[r2SCAN meta-GGA] amorphous InGaZnO4 (cooled at 3 K/ps), Zn atom (bonded to 4 O; 3.69 Å from the defect) at interstitial H (charge -1; as a hydroxyl; nearest metals Zn at 2.2 Å, In at 2.6 Å, Ga at 2.6 Å, In at 2.7 Å and In at 2.8 Å) (remark: not checked against measurements; a learned potential made the glass; metals trap two of the electrons, and in HSE06 such forms are almost never as stable as charge +1; includes a lasting rearrangement of the glass; without the cell's charged background, about 0.2 eV higher per unit of positive charge; with the core hole its sign may differ): initial-state Zn 1s core-level binding energy shift relative to the Zn average in the defect-free film = 0.10 eV, Zn 1s BE shift (initial state only, same atom, defective minus pristine) = -0.08 eV